DFT results

Q: What does PBE0-D3(BJ)//ωB97X-D3(BJ) give for the gas-phase dissociative electron attachment e⁻ + C6H5Cl → C6H4Cl (SMILES Clc1[c]cccc1) + H⁻ (parent molecule: chlorobenzene) (remark: not checked against measurements)?
A: The thermochemical threshold energy at 0 K is 4.15 eV.

Task: estimate the r2SCAN+rVV10 result for a short-circuited metal-ferroelectric-metal capacitor of P4mm BaTiO3(001) with RuO2-terminated SrRuO3(001) as the metal (9 cation planes thick, ending in BaO, cubic perovskite SrRuO3 strained to fit the film, abrupt single-domain model, polarity named as it started, planes counted from the interface that the polarization points away from) (remark: not checked against measurements; the film lost most of its polarization as it relaxed).
Answer: density of states at the Fermi level in cation plane 7 0.00093 per eV per cation, density of states at the Fermi level in cation plane 8 0.038 per eV per cation and density of states at the Fermi level in cation plane 9 0.024 per eV per cation

Q: What does r2SCAN on r2SCAN+rVV10 geometries give for one Ar atom in Si4O5N2 (amorphous) (remark: not checked against measurements; a learned potential made the glass)?
A: The barrier to permeation (highest point of the easiest path through the glass, relative to the free gas, median over 5 cells) is 2.42 eV and the barrier to diffusion (highest point of the easiest path through the glass, relative to the lowest site, median over 5 cells) is 2.47 eV.

Q: What does DD-PBE0 give for N on O's site in amorphous InGaZnO4 of low density (5.24 g/cm³) (at an O site originally bonded to Ga at 1.84 Å, Ga at 1.84 Å, Zn at 2.04 Å) (remark: a learned potential made the glass; not checked against measurements, and a related check on crystals missed; one site in one model)?
A: The reaction energy of filling the O vacancy (negative if favourable) (from ½N2, charge 0 when empty and -1 when filled, Fermi level at the conduction band minimum) is 0.04 eV and the reaction energy of filling the O vacancy (negative if favourable) (from ½N2, charge +2 when empty and -1 when filled, Fermi level at the conduction band minimum) is -1.87 eV.